Calculated properties

compound & space group & system & measured & theory & calculated E$_{gap}$ [eV] \\
\hline
GaInNSb & R3m, rhombohedral & +2.4% biaxial strain parallel to (10$\bar{1}$0) & - & DFT-PBEsol & 0.0 \\
Ti$_{2}$ScKO$_{6}$ & I$\bar{4}$2m, tetragonal & - & - & HSE03 & 3.2 \\
K$_{3}$CO$_{3}$F & R$\bar{3}$c, rhombohedral & -1% biaxial strain parallel to (10$\bar{1}$0) & - & DFT (LDA) & 3.6 \\
indium fluoride (InF$_{3}$) & R$\bar{3}$c, rhombohedral & relaxed from R$\bar{3}$c & band gap 8.2 eV & DFT-HSE06 & 6.4 \\